Calculated properties

ClCs2I3Sr (Immm), lattice fixed to that of Cs2CaI3Cl by r2SCAN => mean distance to the nearest neighbour 3.216 Å, mean distance from the Sr site to its 2 nearest neighbours 2.697 Å
tantalum pentoxide (Cmmm), +1.5% shear deformation between [001] and [100] by r2SCAN => mean distance to the nearest neighbour 1.933 Å, shortest distance from O to its first shell of neighbours 1.899 Å, longest distance from O to its first shell of neighbours 2.205 Å
S2Se2Sn5Te (R3m), lattice fixed to that of Ge5S2Se2Te by r2SCAN => mean distance to the nearest neighbour 2.843 Å, mean distance from the Sn site to its first shell of neighbours 2.856 Å
Co3Ni (Pm-3m), lattice fixed to that of MoCo3 by r2SCAN => mean distance to the nearest neighbour 2.519 Å, mean distance from the Ni site to its 12 nearest neighbours 2.519 Å